Calculations on Y/Cl co-substituted polar orthorhombic ZrO2, Y at 3.12% of the cation sublattice and Cl at 1.56% of the anion sublattice (cell and ions relaxed to zero stress, single Zr31YO63Cl SQS cell, single-domain state, 1 along the long axis, 3 along P measured from the fluorite phase) with r2SCAN+rVV10 (remark: not checked against measurements) yield a piezoelectric modulus d33 of -2.9 pm/V, a piezoelectric modulus d31 of -2.6 pm/V, a piezoelectric modulus d32 of -3.2 pm/V, a piezoelectric modulus d15 of -3.2 pm/V, a piezoelectric modulus d24 of 8.0 pm/V and a clamped-film piezoelectric coefficient d33,f along c of -4.73 pm/V.